{"compound": "polar orthorhombic (Pca21) Hf0.5Zr0.5O2 with W on 6.25% of the cation sites and compensating vacancies on 3.12% of the cation sites", "system": "stress-free, one quasi-random Zr15Hf14W2O64 cell, lowest unconstrained path found for polarization reversal in 32 formula units", "method": "HSE06 on r²SCAN+rVV10 geometries", "theoretical VBM–CBM gap (at the transition state) [eV]": 4.33}
{"compound": "polar orthorhombic (Pca2_1) HfO₂, Y on 6.25% of cation sites, Si on 3.12% of cation sites, compensating O vacancies on 1.56% of O sites", "system": "zero pressure, single Hf₂₉Y₂SiO₆₃ SQS realization, uniform (no nucleation or domain walls) switching via Pbcm with through-plane O displacement past the cations", "method": "HSE06 on r²SCAN+rVV10 geometries", "theoretical VBM–CBM gap (at the transition state) [eV]": 5.33}
{"compound": "t-HfO₂:Gd (P42/nmc) with 6.25% Gd on the cation sublattice and 1.56% charge-compensating V_O on the O sublattice", "system": "in-plane cell vectors of the polar phase's (111) plane scaled by -3% biaxial strain, own orientation of lowest energy, one special quasi-random Hf₃₀Gd₂O₆₃ cell", "method": "DFT-PBEsol", "remark": "not checked against measurements; the tetragonal cell is distorted, and is tetragonal only on average; 4f levels left out", "theoretical VBM–CBM gap (counting any defect levels) [eV]": 3.75}
{"compound": "zinc blende Al0.67Sc0.33N with Be on 12.5% of the cation sites and compensating vacancies on 4.17% of the N sites", "system": "stress-free, one quasi-random Al26Sc16Be6N46 cell", "method": "HSE06 on r²SCAN+rVV10 geometries", "remark": "this method missed its lab check", "theoretical VBM–CBM gap (counting any defect levels) [eV]": 2.73}
{"compound": "wurtzite AlN with Lu on 33.3% of the cation sites", "system": "(0001) film at +1% biaxial strain, one quasi-random Al32Lu16N48 cell", "method": "HSE06 on r²SCAN+rVV10 geometries", "remark": "this method missed its lab check", "theoretical VBM–CBM gap (counting any defect levels) [eV]": 4.22}
{"compound": "monoclinic Hf₀.₅Zr₀.₅O₂, space group P21/c, doped with lead (3.12% of cation sites) and containing 1.56% compensating oxygen vacancies", "system": "stress-free, Zr₁₆Hf₁₅PbO₆₃ SQS supercell, one configuration", "method": "HSE06 on r²SCAN+rVV10 geometries", "remark": "not checked against measurements", "theoretical VBM–CBM gap (counting any defect levels) [eV]": 4.09}
{"compound": "H-WSTe-on-MoSe₂ bilayer (AbA CbC, upper layer Te-W-S from the interface outward)", "system": "stacking sequence read from the bottom up, capital letters denote anions, lattice-matched by strain", "method": "HSE06 on r²SCAN+rVV10 geometries", "remark": "not checked against measurements", "theoretical VBM–CBM gap [eV]": 0.85}
{"compound": "polar orthorhombic (Pca21) Hf0.5Zr0.5O2 with Y on 6.25% of the cation sites and compensating vacancies on 1.56% of the O sites", "system": "clamped to the polar phase's (001) plane at -3% biaxial strain, in its own lowest orientation, one quasi-random Hf15Zr15Y2O63 cell", "method": "HSE06 on r²SCAN+rVV10 geometries", "remark": "not checked against measurements", "theoretical VBM–CBM gap (counting any defect levels) [eV]": 4.96}
{"compound": "Tm-doped polar orthorhombic HfO₂ (Pca2₁) with Tm on 12.5% of cation sites and charge-compensating vacancies on 3.12% of O sites", "system": "stress-free, Hf₂₈Tm₄O₆₂ SQS supercell, one configuration", "method": "DFT-HSE06", "remark": "not checked against measurements; 4f levels left out", "theoretical VBM–CBM gap (counting any defect levels) [eV]": 5.44}
{"compound": "(001)-oriented anatase TiO₂/GeO₂ superlattice", "system": "alternating 2 and 2 cation layers, stress-free, space group P21/m", "method": "DD-PBE0 on r²SCAN+rVV10 geometries", "remark": "not checked against measurements", "theoretical VBM–CBM gap [eV]": 3.93}
{"compound": "t-ZrO₂:Be (P42/nmc) with 3.12% Be on the cation sublattice and 1.56% charge-compensating V_O on the O sublattice", "system": "in-plane cell vectors of the polar phase's (001) plane scaled by 0% biaxial strain, own orientation of lowest energy, one special quasi-random Zr₃₁BeO₆₃ cell", "method": "HSE06 on r²SCAN+rVV10 geometries", "remark": "not checked against measurements; the tetragonal cell is distorted, and is tetragonal only on average", "theoretical VBM–CBM gap (counting any defect levels) [eV]": 5.60}
{"compound": "wurtzite-structure Al₀.₈₃Sc₀.₁₇N with 33.3% of its cation sites occupied by Ga", "system": "stress-free, Al₂₄Ga₁₆Sc₈N₄₈ SQS supercell, one configuration", "method": "DFT-HSE06", "remark": "this method missed its lab check", "theoretical VBM–CBM gap (counting any defect levels) [eV]": 4.53}
{"compound": "polar orthorhombic (Pca21) HfO2 with Cr on 12.5% of the cation sites and compensating vacancies on 3.12% of the O sites", "system": "stress-free, one quasi-random Hf28Cr4O62 cell", "method": "DFT-PBEsol", "remark": "not checked against measurements", "theoretical VBM–CBM gap (counting any defect levels) [eV]": 1.04}
{"compound": "a (110) superlattice of perovskite SrTiO3 and BaTiO3", "system": "3 and 1 cation planes in turn, stress-free, space group Pm", "method": "DD-PBE0 on r²SCAN+rVV10 geometries", "remark": "not checked against measurements", "theoretical VBM–CBM gap [eV]": 3.43}
{"compound": "Gd-substituted Al₀.₆₇Sc₀.₃₃N in the zinc blende structure, with a Gd cation site fraction of 4.17%", "system": "stress-free, Al₃₀Sc₁₆Gd₂N₄₈ SQS supercell, one configuration", "method": "HSE06 on r²SCAN+rVV10 geometries", "remark": "this method missed its lab check; 4f levels left out", "theoretical VBM–CBM gap (counting any defect levels) [eV]": 3.78}
{"compound": "wurtzite-structure AlN with 41.7% of its cation sites occupied by Cr", "system": "stress-free, Al₂₈Cr₂₀N₄₈ SQS supercell, one configuration", "method": "HSE06 on r²SCAN+rVV10 geometries", "remark": "this method missed its lab check; a structure wasn't relaxed in its final electronic state; an electronic state is unsure; a structure has almost no gap, so the k-mesh may be too coarse", "theoretical VBM–CBM gap (counting any defect levels) [eV]": 0.52}